the (010) InGaPAs surface (#25) (slab thickness = 18.3 Å) was studied in DFT (LDA), where its E_vac − E_VBM equals 4.97 eV.

Within DFT-PBEsol, a cobalt atom occupying a lithium lattice site in elpasolite K₂LiAlH₆ (1-in-4 replacement) is found to have a calculated energy gap between occupied and unoccupied states of 0.397 eV.

the (110) AuSbTe surface (#15) (slab thickness = 4.2 Å) was studied in PET-OMAD-S (machine-learned potential), where its surface formation energy equals 0.21 J/m^2.

Within AM05, a neutral In vacancy (site 1 of 2) in ScInGaN3 (C2) (36-atom cell, from the pure elements) (remark: doubtful: it includes the strain energy of another functional's geometry) is found to have an E_f of 4.51 eV.

Within DFT-HSE06, LaYbSeS₂ (#36) (remark: doubtful: it includes the strain energy of another functional's geometry) is found to have an alloy formation enthalpy from the Cmcm parent compounds LaYbS₃ and LaYbSe₃ of -11.43 meV atom⁻¹.

Within DFT-r2SCAN, a (100) film of CaFe2SiP (about 8 Å thick) is found to have a density of states N(E) averaged over approximately E_F ± 0.2 eV of 0.431 states/eV per atom, a spin polarisation of the electronic states near the Fermi level of -14.15 % and a maximum local spin moment of 2.512 μ_B.

Within DFT-HSE06, HfZrTi2O8 (P422) is found to have a calculated band-gap energy of 4.60 eV.

Within DFT-r2SCAN, the (100) RbKPtTe₂ surface (#44) (slab thickness = 6.0 Å) (remark: doubtful) is found to have a workfunction of 3.53 eV.

Within HISS, the (100) W₄Mn surface (#87) (slab thickness = 10.3 Å) (remark: doubtful: it includes the strain energy of another functional's geometry) is found to have a surface formation energy of 3.30 J/m^2.

Within DFT-PBEsol, the (100) BaAu₂ZnIn surface (#119) (slab thickness = 4.5 Å) is found to have a surface formation energy of 0.78 J/m^2.

A neutral vacancy on the gold sublattice (site 1 of 2) in Ba₆IrPtAu₂ (#146) (cell size N_atoms = 30) was studied in DFT-HSE06, where its density of states N(E) averaged over approximately E_F ± 0.4 eV equals 0.559 states/eV per atom.

A neutral vacancy on the tin sublattice in Mg₃CdSn₂O₈ (#12) (cell size N_atoms = 28) was studied in DFT-r2SCAN, where its mean outward relaxation of the nearest neighbours around the defect equals 0.247 angstrom and its maximum displacement of a host atom from its unrelaxed position equals 0.316 angstrom.